| Compound | Symmetry | Case | Theory | Remark | Result |
|---|---|---|---|---|---|
| AlB2N2P | Cm | -1% biaxial strain in the (001) plane | r2SCAN+D3(BJ) | - | lattice parameter along the a axis 12.83 Å; b-axis lattice constant 2.919 Å; lattice parameter c 8.718 Å; density 2.693 g/cm³; mean nearest-neighbor separation 1.617 Å; minimum first-shell coordination distance d_min of P 1.800 Å |
| Ga4Al2NAs5 | P3m1 | - | MACE-MPA-0 (machine-learned potential) | - | c44 27.15 GPa; Poisson's ratio (Hill) 0.335; hardness (Vickers, empirical estimate) 4.136 GPa; polycrystalline longitudinal sound velocity 4.887 km/s; v_t (polycrystal) 2.434 km/s; Debye characteristic temperature from elastic data 292.0 K |
| LuAlP2 | P3m1 | - | GGA-PBE | - | cell volume per atom 25 Å³/atom |
| Hf2ZrTiO8 | C222 | +1% biaxial strain in the (001) plane | GGA-PBE | - | computed bandgap energy 3.0 eV |
| Cd2Sb2Te5 | P-3m1 | +2.25% uniaxial strain along [11-20], other dimensions held | PBE+D4 | - | computed bandgap energy 0.0 eV |
| Zr2CrB2 | P4/mbm | - | GGA-PBE | not the ground state | formation energy from the elements -0.5 eV/atom |
| InGa3As4 | Cc | - | r2SCAN+rVV10 | doubtful: it includes the strain energy of another functional's geometry | configurational energy relative to the ordered Cm structure containing 42% unlike pairs -3.164 meV per atom |
| Na3Li3P2 | Pmmm | - | SCAN | - | hole effective mass (harmonic mean over directions) 0.950 m0 |